With r2SCAN, with faces that a learned potential relaxed and DFT didn't, we obtain for monoclinic dysprosium oxide an E<sub>f</sub> (5 nm NP, from slabs relaxed by MLIP, not DFT) of -3.756 eV/atom. With r2SCAN, with faces that a learned potential relaxed and DFT didn't, we obtain for BaEr2O4 in Pnma an E<sub>f</sub> (5 nm NP, from slabs relaxed by MLIP, not DFT) of -3.505 eV/atom. Calculations on tetragonal niobium oxyphosphate with r2SCAN, with faces that a learned potential relaxed and DFT didn't yield an E<sub>f</sub> (5 nm NP, from slabs relaxed by MLIP, not DFT) of -2.581 eV/atom. Calculations on S<sub>3</sub>TaTeTl<sub>3</sub> in R3m, no. 160 with r2SCAN+rVV10, with faces that a learned potential relaxed and DFT didn't yield an E<sub>f</sub> (5 nm NP, from slabs relaxed by MLIP, not DFT) of -0.617 eV/atom. With r2SCAN, with faces that a learned potential relaxed and DFT didn't, we obtain for S<sub>3</sub>ScTm in R-3, no. 148 an E<sub>f</sub> (5 nm NP, from slabs relaxed by MLIP, not DFT) of -2.133 eV/atom.